## Fe2P-type Pt$_{2}$Ge
DFT (r2SCAN) results
formation energy: -0.4 eV per atom

## orthorhombic YScCu$_{2}$ in Amm2
DFT (r2SCAN) results
formation energy: -0.2 eV per atom

## ScRhSi in P-62m
DFT (r2SCAN) results
formation energy: -1.1 eV per atom

## monoclinic CsRbSiSe$_{3}$ in C2/m
r2SCAN+rVV10 results
formation energy: -1.2 eV per atom

## Nb3Te5 in P1
r2SCAN+rVV10 results
formation energy: -0.5 eV per atom

## tetragonal Mg$_{3}$Pt$_{4}$Ga in I4/mmm
DFT (r2SCAN) results
formation energy: -0.9 eV per atom

## ZnNiGeO4 in P4122
r2SCAN+U results
formation energy: -1.7 eV per atom

## Y3GeN2 in P63/mmc
DFT (r2SCAN) results
formation energy: -1.5 eV per atom